Computed values

Al_Si near the interface of SiO₂ with the polar (0001) and (000-1) faces of 4H-SiC, 1.4 Å into the 4H-SiC from interface 2, the C face, (000-1), of 4H-SiC against SiO2, at a site bonded to 4 C by hybrid DFT (HSE06) (remark: one site in one model; one charge is only metastable; includes a wider rearrangement of the stack; this method missed its lab check; includes rebonding) => vertical transition level for charge +1 to 0 above the VBM of 4H-SiC 1.03 eV, E_rel (q: +1 → 0, after the vertical transition) 1.91 eV, mass-weighted distortion ΔQ (+1/0) 7.5 amu^½ Å